DFT results

DFT (PBEsol) gives the band of the bend of OH bonded to Si (mixed with the Si-O stretch of OH bonded to Si; one mode per cell) at the reacting site after the step O-H* + Ir(MeCp)(chd) → O-Ir(chd)* + MeCpH (chd = 1,3-cyclohexadiene) on (101) surface of α-cristobalite SiO2 with 4.9 Q³ silanols/nm² (1.6 nm² cell) (remark: such values missed their lab check in r2SCAN+rVV10; the product may have lower forms) an ω_harm of 876 1/cm.

DFT (r2SCAN) gives an O atom (bonded to 3 Ga; 2.77 Å from the defect) at an O vacancy (charge 0; the missing O was bonded to 3 Ga; nearest metals Ga at 1.4 Å, Ga at 1.7 Å, Ga at 2.1 Å, Ga at 3.1 Å and Ga at 3.6 Å) in In-Ga-O in the amorphous phase (In:Ga at. ratio 1:5) (remark: not checked against measurements; a learned potential made the glass; with the core hole its sign may differ) an initial-state O 1s core-level binding energy shift relative to the O average in the defect-free film of 0.25 eV and an initial-state O 1s core-level shift (CLS) from the same atom's binding energy in the pristine structure of 0.03 eV.

one-shot HSE06 on r2SCAN+rVV10 orbitals and geometries gives a free-standing (001) slab of monoclinic (P21/c) Hf0.5Zr0.5O2 with 6 cation layers (Hf and Zr in alternate planes, 2×1 cell, bare, doped with 2 Ga for Hf and 1 O vacancy per 53 Å² cell, dopants in the outermost cation layer at the face with the lower vacuum level before doping) (remark: not checked against measurements; the k-mesh can miss a band edge) an I_P at the higher-vacuum-level face (pre-doping) of 8.67 eV, an IP (face with the lower vacuum level prior to doping) of 8.68 eV, a χ at the face whose vacuum level was higher before doping of 3.29 eV, an EA on the side with the lower vacuum level before dopant incorporation of 3.31 eV and a calculated energy gap (counting any surface states) of 5.37 eV.

DFT (r2SCAN) predicts that an In atom (bonded to 5 O; to 4 O without the defect; 2.84 Å from the defect) at interstitial H (charge -1; as a hydroxyl; nearest metals In at 2.7 Å, In at 2.8 Å, In at 2.9 Å, In at 3.2 Å and In at 3.7 Å) in glassy In2O3 (remark: such values missed their lab check, which had only other elements; a learned potential made the glass; metals trap two of the electrons, and in HSE06 such forms are almost never as stable as charge +1) has a C_Q(¹¹⁵In) of 101 MHz and an asymmetry parameter η of the electric field gradient tensor of 0.86.